DFT-HSE06 gives FeCr3Mo2 [R-3m] (-3% uniaxial strain along [11-20]) (remark: without LO-TO splitting) a highest optical phonon frequency at Γ of 364 cm^-1.
DFT-r2SCAN gives delta-hafnium nitride (remark: without LO-TO splitting) a highest optical phonon frequency at Γ of 494 cm^-1.
DFT-PBEsol gives RhTi2C [P63/mmc] (remark: without LO-TO splitting) a highest optical phonon frequency at Γ of 631 cm^-1.
DFT-r2SCAN predicts that MnCa3C4 [C2/m] (remark: without LO-TO splitting) has a highest optical phonon frequency at Γ of 1529 cm^-1.
DFT-r2SCAN gives Ga4In2P3Sb3 [P3m1] (remark: without LO-TO splitting) a highest optical phonon frequency at Γ of 357 cm^-1.
DFT-HSE06 predicts that SnTi2CGe2 [I-4m2] (remark: doubtful: it relaxed to a cell whose proportions differ from the given one's by over 8%; without LO-TO splitting) has a highest optical phonon frequency at Γ of 537 cm^-1.
r2SCAN+D3(BJ) gives YInGaAlN4 [Pm] (remark: without LO-TO splitting) a highest optical phonon frequency at Γ of 733 cm^-1.
DFT-PBEsol gives NaCaP [P4/nmm] (remark: without LO-TO splitting) a highest optical phonon frequency at Γ of 249 cm^-1.
PET-OMat-S (machine-learned potential) gives V2TiZrN2 [Pm] (remark: without LO-TO splitting) a highest optical phonon frequency at Γ of 591 cm^-1.
DFT-r2SCAN predicts that Zr4CN3 [R-3m] (at 9 GPa) (remark: without LO-TO splitting) has a highest optical phonon frequency at Γ of 621 cm^-1.
DFT-PBEsol gives Zn2Cd3Te5 [I-4m2] (remark: without LO-TO splitting) a highest optical phonon frequency at Γ of 183 cm^-1.
DFT-HSE06 predicts that La2PtCuGe2 [P-6m2] (remark: without LO-TO splitting) has a highest optical phonon frequency at Γ of 222 cm^-1.